compound; space group; functional; result
In6NSb2PAs2; Cm; DFT-PBEsol; average volume per atom 27 Å^3/atom
Sr3Mg4Y; P4/mmm; PBEsol+U; D(E) averaged from about 0.2 eV below to about 0.2 eV above EF 0.929 states/eV per atom